Calculations on BaRhPt2In4 (R-3m) with r²SCAN yield an ε_2 at 0.5 eV excluding the intraband (Drude) term of 27, an ε_2 at 0.75 eV excluding the intraband (Drude) term of 36, an ε_2 at 1 eV excluding the intraband (Drude) term of 29, an ε_2 at 1.25 eV excluding the intraband (Drude) term of 24, an ε_2 at 1.5 eV excluding the intraband (Drude) term of 19 and an ε_2 at 2 eV excluding the intraband (Drude) term of 12.
With r²SCAN, we obtain for BaYPt2 (P4/mmm) an ε_2 at 3 eV excluding the intraband (Drude) term of 12 and an ε_2 at 5 eV excluding the intraband (Drude) term of 7.9.